{"formula": "BaCuAl", "sg": "Pnma", "xc": "r²SCAN", "absolute value of eQV_zz/h at the copper nucleus [MHz]": 19.1, "highest nuclear quadrupole resonance frequency of copper [MHz]": 11.0, "aluminum electric field gradient (Vzz) [×10²¹ V/m²]": 2.35, "EFG asymmetry parameter η at the Al site": 0.29, "absolute value of eQV_zz/h at the aluminum nucleus [MHz]": 8.32, "highest nuclear quadrupole resonance frequency of aluminum [MHz]": 2.46}
{"formula": "HgAg2TeBr2", "sg": "#36", "xc": "r2SCAN+rVV10", "absolute value of eQV_zz/h at the bromine nucleus [MHz]": 49.1, "highest nuclear quadrupole resonance frequency of bromine [MHz]": 27.1}
{"formula": "CoCrSe4", "sg": "P2/m", "xc": "r2SCAN+rVV10", "absolute value of eQV_zz/h at the chromium nucleus [MHz]": 2.28, "highest nuclear quadrupole resonance frequency of chromium [MHz]": 1.24}
{"formula": "NiAsP", "sg": "#14", "xc": "r²SCAN", "absolute value of eQV_zz/h at the arsenic nucleus [MHz]": 45.7, "highest nuclear quadrupole resonance frequency of arsenic [MHz]": 23.3, "phosphorus electric field gradient (Vzz) [×10²¹ V/m²]": 3.42, "EFG asymmetry parameter η at the P site": 0.06}
{"formula": "LaNb2Fe9", "sg": "R-3m", "xc": "r²SCAN", "absolute value of eQV_zz/h at the niobium nucleus [MHz]": 9.03, "highest nuclear quadrupole resonance frequency of niobium [MHz]": 1.51}
{"formula": "Sr2Au4Al3Ge", "sg": "P-4m2", "xc": "r²SCAN", "absolute value of eQV_zz/h at the germanium nucleus [MHz]": 26.2, "highest nuclear quadrupole resonance frequency of germanium [MHz]": 4.36}
{"formula": "InNaRb2I4", "sg": "#10", "xc": "r2SCAN+rVV10", "absolute value of eQV_zz/h at the indium nucleus [MHz]": 18.0, "highest nuclear quadrupole resonance frequency of indium [MHz]": 2.87}
{"formula": "copper antimony diselenide", "sg": "#6", "xc": "r2SCAN+rVV10", "absolute value of eQV_zz/h at the antimony nucleus [MHz]": 272, "highest nuclear quadrupole resonance frequency of antimony [MHz]": 80.8}